Calculated properties

According to r2SCAN+rVV10, a ferroelectric Pca2_1 Hf0.5Zr0.5O2(001) film sandwiched between Ti-terminated TiN(111) electrodes under short-circuit conditions (8 cation planes thick, ordered alloy, rock-salt TiN strained to fit the film, abrupt single-domain model, polarization counted from cubic fluorite, with Mo in place of the metal of the electrode's first plane at its top interface) (remark: not checked against measurements; such voltages were far off in lab checks, mostly with the wrong sign) has a built-in potential difference at zero D field (electron SBH, top minus bottom) of 0.97 V.